First-principles data

Calculations on ZnSe (F-43m) with Na on 1.56% of the Zn sites (3.4×10²⁰ cm⁻³) (periodic array of neutral dopants, at the undoped r2SCAN lattice, no spin-orbit coupling) with LAK on r2SCAN geometries (remark: the same calculation in HSE06 missed its lab check) yield a shift of the absorption edge to higher energy of 0.162 eV, a hole optical mass of 0.816 mₑ and an intraband plasma frequency of 0.762 eV.
Calculations on F-43m CdTe containing 4.5×10²⁰ cm⁻³ of Br_Te defects (3.12% of Te sites) (periodic array of neutral dopants, at the undoped r2SCAN+rVV10 lattice, no spin-orbit coupling) with TASK on r2SCAN geometries (remark: the same calculation in HSE06 missed its lab check; the sampled k-points may miss some valleys) yield an increase in the optical gap ΔE_g,opt (undoped host, equal electron density in jellium) of 0.965 eV, an electron optical mass in the jellium-doped pure host at equal carrier density of 0.394 mₑ and an unscreened plasma energy E_p of the undoped host with an equal conduction-electron density on a uniform positive background of 1.26 eV.
Calculations on Zn2SnO4 (P4122):Al_Zn 12.5%, 3.1×10²¹ cm⁻³ (periodic array of neutral dopants, site beside 6 O, at the undoped r2SCAN lattice, no spin-orbit coupling) with HSE06 on r2SCAN geometries (remark: this method missed its lab check) yield a Burstein–Moss shift of the undoped host at the same electron concentration in the rigid-band approximation of 1.940 eV, a m*_e,opt of the undoped host in the RBA at matched carrier density of 0.567 mₑ and an unscreened plasma energy of the undoped host in the rigid-band approximation at the same electron concentration of 2.74 eV.
Calculations on wurtzite CdSe (P63mc) with I on 6.25% of the Se sites (1.1×10²¹ cm⁻³) (periodic array of neutral dopants, at the undoped r2SCAN+rVV10 lattice, no spin-orbit coupling) with LAK on r2SCAN geometries (remark: the same calculation in HSE06 missed its lab check) yield a Burstein–Moss shift of the undoped host at the same electron concentration in the rigid-band approximation of 1.501 eV, a m*_e,opt of the undoped host in the RBA at matched carrier density of 0.471 mₑ and an unscreened plasma energy of the undoped host in the rigid-band approximation at the same electron concentration of 1.79 eV.
With r²SCAN, we obtain for InN (P63mc) at a doping level of 2.0×10²¹ cm⁻³ (6.25% substitution of In by Ge) (periodic array of neutral dopants, at the undoped r2SCAN lattice, no spin-orbit coupling) (remark: the same calculation in HSE06 missed its lab check) a Burstein–Moss shift of the undoped host at the same electron concentration in the rigid-band approximation of 2.332 eV, a m*_e,opt of the undoped host in the RBA at matched carrier density of 0.576 mₑ and an unscreened plasma energy of the undoped host in the rigid-band approximation at the same electron concentration of 2.19 eV.
Calculations on MgZnO2 (Pmc2₁) containing 6.6×10²⁰ cm⁻³ Ga dopants on Mg sites (Ga occupancy of 3.12% of the Mg sites) (ordered alloy, periodic array of neutral dopants, at the undoped r2SCAN lattice, no spin-orbit coupling) with LAK on r2SCAN geometries (remark: the same calculation in HSE06 missed its lab check) yield a Burstein–Moss shift of the undoped host at the same electron concentration in the rigid-band approximation of 0.746 eV, a m*_e,opt of the undoped host in the RBA at matched carrier density of 0.441 mₑ and an unscreened plasma energy of the undoped host in the rigid-band approximation at the same electron concentration of 1.44 eV.
Calculations on ZnSe (F-43m) with Al on 3.12% of the Zn sites (6.9×10²⁰ cm⁻³) (periodic array of neutral dopants, at the undoped r2SCAN lattice, no spin-orbit coupling) with r²SCAN (remark: the same calculation in HSE06 missed its lab check; the sampled k-points may miss some valleys) yield an increase in the optical gap ΔE_g,opt (undoped host, equal electron density in jellium) of 1.274 eV, an electron optical mass in the jellium-doped pure host at equal carrier density of 0.390 mₑ and an unscreened plasma energy E_p of the undoped host with an equal conduction-electron density on a uniform positive background of 1.56 eV.
Calculations on cadmium-doped γ-InSe, R3m, with Cd substituting for 3.12% of the In atoms (5.3×10²⁰ /cm³) (bulk layered crystal, periodic array of neutral dopants, site beside 3 Se and 1 In (in its layer's lower half, along z), at the undoped r2SCAN+rVV10 lattice, site symmetry 3m, no spin-orbit coupling) with r2SCAN on r2SCAN+rVV10 geometries (remark: the same calculation in HSE06 missed its lab check; another form is close in energy, and other methods may prefer it) yield a ΔE_BM (pristine host, rigid-band model, equal hole density) of 0.611 eV, an optical effective mass of the undoped host at the same hole concentration in the rigid-band approximation of 0.548 mₑ and a bare plasma frequency ω_p of the pristine host under rigid-band p-type doping to the same carrier density of 1.16 eV.
Calculations on ZnTe (F-43m) with Na on 3.12% of the Zn sites (5.6×10²⁰ cm⁻³) (periodic array of neutral dopants, at the undoped r2SCAN+rVV10 lattice, no spin-orbit coupling) with TASK on r2SCAN geometries (remark: the same calculation in HSE06 missed its lab check) yield a shift of the absorption edge to higher energy of 0.239 eV, a hole optical mass of 0.572 mₑ and an intraband plasma frequency of 1.16 eV.
With r²SCAN, we obtain for F-43m GaSb containing 2.7×10²⁰ cm⁻³ of Te_Sb defects (1.56% of Sb sites) (periodic array of neutral dopants, at the undoped r2SCAN+rVV10 lattice, no spin-orbit coupling) (remark: the same calculation in HSE06 missed its lab check; the sampled k-points may miss some valleys) an increase in the optical gap ΔE_g,opt (undoped host, equal electron density in jellium) of 0.454 eV, an electron optical mass in the jellium-doped pure host at equal carrier density of 0.152 mₑ and an unscreened plasma energy E_p of the undoped host with an equal conduction-electron density on a uniform positive background of 1.58 eV.
Calculations on P-4m2 GaAlAs2 with 3.4×10²⁰ Cd atoms/cm³ occupying 3.12% of the Ga positions (ordered alloy, periodic array of neutral dopants, at the undoped r2SCAN lattice, no spin-orbit coupling) with LAK on r2SCAN geometries (remark: the same calculation in HSE06 missed its lab check) yield a shift of the absorption edge to higher energy of 0.088 eV, a hole optical mass of 0.546 mₑ and an intraband plasma frequency of 0.929 eV.
With LAK on r2SCAN+rVV10 geometries, we obtain for phosphorus-doped γ-InSe, R3m, with P substituting for 2% of the Se atoms (3.4×10²⁰ /cm³) (bulk layered crystal, periodic array of neutral dopants, site beside 3 In (in its layer's lower half, along z), at the undoped r2SCAN+rVV10 lattice, site symmetry 3m, no spin-orbit coupling) (remark: the same calculation in HSE06 missed its lab check; another form is close in energy, and other methods may prefer it) a ΔE_BM (pristine host, rigid-band model, equal hole density) of 0.460 eV, an optical effective mass of the undoped host at the same hole concentration in the rigid-band approximation of 0.504 mₑ and a bare plasma frequency ω_p of the pristine host under rigid-band p-type doping to the same carrier density of 0.964 eV.
With TASK on r2SCAN geometries, we obtain for heavily chlorine-doped ZnTe (F-43m, 1.1×10²¹ dopant atoms/cm³ on 6.25% of the tellurium sites) (periodic array of neutral dopants, at the undoped r2SCAN+rVV10 lattice, no spin-orbit coupling) (remark: the same calculation in HSE06 missed its lab check; the sampled k-points may miss some valleys) an increase in the optical gap ΔE_g,opt (undoped host, equal electron density in jellium) of 0.643 eV, an electron optical mass in the jellium-doped pure host at equal carrier density of 0.301 mₑ and an unscreened plasma energy E_p of the undoped host with an equal conduction-electron density on a uniform positive background of 2.26 eV.
Calculations on F-43m InAs containing 5.6×10²⁰ cm⁻³ of Sn_As defects (3.12% of As sites) (periodic array of neutral dopants, at the undoped r2SCAN+rVV10 lattice, no spin-orbit coupling) with HSE06 on r2SCAN geometries (remark: this method missed its lab check) yield a shift of the absorption edge to higher energy of 0.232 eV.
With r²SCAN, we obtain for hydrogen-doped rutile GeO2 (P42/mnm), 1.04% O-site substitution, 7.5×10²⁰ cm⁻³ (periodic array of neutral dopants, at the undoped r2SCAN lattice, no spin-orbit coupling) (remark: the same calculation in HSE06 missed its lab check) a Burstein–Moss shift of the undoped host at the same electron concentration in the rigid-band approximation of 1.048 eV, a m*_e,opt of the undoped host in the RBA at matched carrier density of 0.412 mₑ and an unscreened plasma energy of the undoped host in the rigid-band approximation at the same electron concentration of 1.58 eV.
With r²SCAN, we obtain for P-4m2 GaAlAs2 with 6.8×10²⁰ Cd atoms/cm³ occupying 6.25% of the Ga positions (ordered alloy, periodic array of neutral dopants, at the undoped r2SCAN lattice, no spin-orbit coupling) (remark: the same calculation in HSE06 missed its lab check) a shift of the absorption edge to higher energy of 0.256 eV, a hole optical mass of 0.515 mₑ and an intraband plasma frequency of 1.35 eV.
Calculations on ZnS in the cubic F-43m structure with 1.56% of the S atoms replaced by Br (4.0×10²⁰ cm⁻³) (periodic array of neutral dopants, at the undoped r2SCAN lattice, no spin-orbit coupling) with TASK on r2SCAN geometries (remark: the same calculation in HSE06 missed its lab check) yield a Burstein–Moss shift of the undoped host at the same electron concentration in the rigid-band approximation of 0.703 eV, a m*_e,opt of the undoped host in the RBA at matched carrier density of 0.399 mₑ and an unscreened plasma energy of the undoped host in the rigid-band approximation at the same electron concentration of 1.17 eV.
Calculations on InGaZnO4 (R3m) with Sb on 4% of the Zn sites (4.9×10²⁰ cm⁻³) (crystal with Ga and Zn in separate layers, periodic array of neutral dopants, at the undoped r2SCAN lattice, site symmetry m, no spin-orbit coupling) with LAK on r2SCAN geometries (remark: the same calculation in HSE06 missed its lab check) yield a Burstein–Moss shift of the undoped host at the same electron concentration in the rigid-band approximation of 0.766 eV, a m*_e,opt of the undoped host in the RBA at matched carrier density of 0.359 mₑ and an unscreened plasma energy of the undoped host in the rigid-band approximation at the same electron concentration of 1.37 eV.
Calculations on GaAlAs2 (space group P-4m2) with 12.5% of the Ga atoms replaced by Be (1.4×10²¹ cm⁻³) (ordered alloy, periodic array of neutral dopants, at the undoped r2SCAN lattice, no spin-orbit coupling) with LAK on r2SCAN geometries (remark: the same calculation in HSE06 missed its lab check) yield a ΔE_BM (pristine host, rigid-band model, equal hole density) of 0.330 eV, an optical effective mass of the undoped host at the same hole concentration in the rigid-band approximation of 0.526 mₑ and a bare plasma frequency ω_p of the pristine host under rigid-band p-type doping to the same carrier density of 1.89 eV.
With r²SCAN, we obtain for GaAlAs2 (P-4m2) with Be on 6.25% of the Al sites (6.8×10²⁰ cm⁻³) (ordered alloy, periodic array of neutral dopants, at the undoped r2SCAN lattice, no spin-orbit coupling) (remark: the same calculation in HSE06 missed its lab check) a ΔE_BM (pristine host, rigid-band model, equal hole density) of 0.266 eV, an optical effective mass of the undoped host at the same hole concentration in the rigid-band approximation of 0.484 mₑ and a bare plasma frequency ω_p of the pristine host under rigid-band p-type doping to the same carrier density of 1.40 eV.
With TASK on r2SCAN geometries, we obtain for MgZnO2 (Pmc2₁) containing 6.6×10²⁰ cm⁻³ Sb dopants on Mg sites (Sb occupancy of 3.12% of the Mg sites) (ordered alloy, periodic array of neutral dopants, at the undoped r2SCAN lattice, no spin-orbit coupling) (remark: the same calculation in HSE06 missed its lab check) a Burstein–Moss shift of the undoped host at the same electron concentration in the rigid-band approximation of 0.695 eV, a m*_e,opt of the undoped host in the RBA at matched carrier density of 0.459 mₑ and an unscreened plasma energy of the undoped host in the rigid-band approximation at the same electron concentration of 1.41 eV.
Calculations on GaAs (F-43m) with Hg on 1.56% of the Ga sites (3.4×10²⁰ cm⁻³) (periodic array of neutral dopants, at the undoped r2SCAN lattice, no spin-orbit coupling) with TASK on r2SCAN geometries (remark: the same calculation in HSE06 missed its lab check) yield a ΔE_BM (pristine host, rigid-band model, equal hole density) of 0.284 eV, an optical effective mass of the undoped host at the same hole concentration in the rigid-band approximation of 0.385 mₑ and a bare plasma frequency ω_p of the pristine host under rigid-band p-type doping to the same carrier density of 1.11 eV.
Calculations on heavily calcium-doped GaAs (F-43m, 1.4×10²¹ dopant atoms/cm³ on 6.25% of the gallium sites) (periodic array of neutral dopants, at the undoped r2SCAN lattice, no spin-orbit coupling) with LAK on r2SCAN geometries (remark: the same calculation in HSE06 missed its lab check) yield a shift of the absorption edge to higher energy of 0.527 eV.
With LAK on r2SCAN geometries, we obtain for InN (space group P6_3mc) doped with 8.9×10²⁰ cm⁻³ of C replacing 2.78% of the In atoms (periodic array of neutral dopants, at the undoped r2SCAN lattice, site symmetry m, no spin-orbit coupling) (remark: the same calculation in HSE06 missed its lab check) a Burstein–Moss shift of the undoped host at the same electron concentration in the rigid-band approximation of 1.673 eV, a m*_e,opt of the undoped host in the RBA at matched carrier density of 0.413 mₑ and an unscreened plasma energy of the undoped host in the rigid-band approximation at the same electron concentration of 1.72 eV.